DFT results

- NbPtSi (niobium platinum silicide) (P6₃mc, hexagonal): SCAN+rVV10 DOS near EF (about ±0.2 eV) 0.644 states/eV per atom
- intermetallic CoGa₂ (P4/mmm, tetragonal), +2% equibiaxial strain in (110), other strain components zero: rMGGAC DOS near EF (about ±0.2 eV) 0.541 states/eV per atom, Fermi-surface average of vF 5.287 10⁵ m/s